| crystal | space group | system | method | average volume per atom [Å3/atom] |
|---|---|---|---|---|
| tetragonal LiNiSc₂ | P4/mmm | - | MACE-MPA-0 (machine-learned potential) | 19.0 |
| trigonal Al₂Ga₆S₃Se₅ | P3m1 | -1.5% equibiaxial strain in (0001) | rev-vdW-DF2 | 23.2 |